First-principles data

Crystal, Symmetry, Case, Method, Theoretical band gap [eV]
InTlFr2I6, #225, -, DFT-HSE06, 1.6
ordered Zn0.5Hg0.5Se, #8, -1% uniaxial strain along [001], LAK, 0.7